O10Si3SrY2 (space group P-1) by DFT (r2SCAN) -> elastic constant (C11) 237 GPa, elastic constant (C12) 33.8 GPa, elastic constant (C13) 38.7 GPa, elastic constant (C22) 202 GPa, elastic constant (C23) 55.0 GPa, elastic constant (C33) 205 GPa
Ba4GaO8Sb (space group Cmmm) by DFT (r2SCAN) -> elastic constant (C11) 179 GPa, elastic constant (C12) 72.8 GPa, elastic constant (C13) 32.9 GPa, elastic constant (C22) 190 GPa, elastic constant (C23) 70.9 GPa, elastic constant (C33) 181 GPa